We ran r2SCAN+rVV10//rev-vdW-DF2 on CH3C(C)CC(CH3)CO* → CH3C(C)CCCH3* + CO* on Ru(10-11) (remark: the same calculation in rev-vdW-DF2 missed its lab check) and found that its activation energy from the adsorbed reactant is 1.15 eV.